Q: What does MACE-MPA-0 (machine-learned potential) give for CoNiIn2 [P4/mmm] (-0.8% biaxial strain in the (001) plane)?
A: The mean atomic volume is 15.4 Å^3/atom.

Q: What does AM05 give for RbSbF$_{6}$ [R-3] ((10-10) biaxial strain, ε = +1.2%)?
A: The mean atomic volume is 18.1 Å^3/atom.